Calculated properties

Ag16Mg7HgGe8O32 [I-4], (110) face | r2SCAN (remark: may be polar) | surface energy γ 1.08 J m⁻²
URhGa [P-62m], (11-21) surface | r2SCAN | surface energy γ 1.36 J m⁻²
Ti3InO [Pm-3m], (100) face | r2SCAN | surface energy γ 1.50 J m⁻²
orthorhombic SnWO4, (010) face | r2SCAN (remark: may be polar) | surface energy γ 1.81 J m⁻²
ThNF [R-3m], (0001) face | r2SCAN | surface energy γ 0.43 J m⁻²
Mn3CoSi4 [R3], (11-20) surface | r2SCAN | surface energy γ 1.75 J m⁻²
Cs10As2S8ICl3 [Cm], (001) face | r2SCAN | surface energy γ 0.11 J m⁻²
TiNb2C3 [Immm], (103) face | r2SCAN | surface energy γ 1.66 J m⁻²
La5RuTe4 [C2/m], (31-2) face | r2SCAN | surface energy γ 0.45 J m⁻²
Ti3Ru [Immm], (013) face | LDA | surface energy γ 2.53 J m⁻²
La3Pt4Zn7 [C2/m], (310) surface | r2SCAN | surface energy γ 1.05 J m⁻²
CaIn2O4 [Fd-3m], (311) face | r2SCAN | surface energy γ 1.32 J m⁻²
BaY2F8 [C2/m], (100) face | r2SCAN | surface energy γ 0.56 J m⁻²
ZrBi2 [Pnnm], (051) face | r2SCAN | surface energy γ 0.72 J m⁻²
Ti4ZnAl11 [P4/mmm], (111) face | r2SCAN | surface energy γ 1.56 J m⁻²
KZnAs [P4/nmm], (001) face | r2SCAN | surface energy γ 0.13 J m⁻²
galena (PbS), (311) face | r2SCAN+rVV10 | surface energy γ 0.48 J m⁻²
ScZr2Si2 [P4/mbm], (101) surface | r2SCAN+rVV10 | surface energy γ 2.27 J m⁻²
Dy2Fe14Al3 [R-3m], (01-15) surface | r2SCAN | surface energy γ 1.99 J m⁻²
RuCu2Zn5 [I4/mmm], (110) face | r2SCAN | surface energy γ 1.21 J m⁻²
Mg2Pd5Sn [Pbam], (041) face | r2SCAN | surface energy γ 1.31 J m⁻²
CdAu2SiO4 [I-4], (211) surface | r2SCAN | surface energy γ 0.17 J m⁻²
BaGe [Cmcm], (010) face | r2SCAN | surface energy γ 0.29 J m⁻²
ZrCu6Si2 [P4/mmm], (102) face | r2SCAN | surface energy γ 1.59 J m⁻²